1. calcium titanate in R-3, no. 148: PBE0 theoretical lowest direct bandgap 6.129 eV; vs observed: CaTiO3 (orthorhombic perovskite, Pnma): smallest direct gap 3.5 eV (Gamma-Gamma, approximate)
2. rock-salt barium selenide in Fm-3m, no. 225, (001)-plane biaxial strain: +0.75%: PBE0@PBE theoretical lowest direct bandgap 3.689 eV; vs observed: unstrained BaSe (NaCl structure, Fm-3m): smallest direct gap 3.66 eV (2 K, at X)